r2SCAN+rVV10 predicts that polar o-HfO2 with 6.25% of the cations replaced by Ti (film constrained in plane to the (001) net of the polar phase, biaxially strained by +2%, own lowest-energy orientation, alloy modeled by one Hf30Ti2O64 SQS) has an average effective coordination number of Ti of 5.5, a mean bond distance of Ti to its bonded neighbours of 1.989 Å, an average effective coordination number of Hf of 6.6, a mean bond distance of Hf to its bonded neighbours of 2.134 Å, an average effective coordination number of O of 3.3 and a mean bond distance of O to its bonded neighbours of 2.123 Å.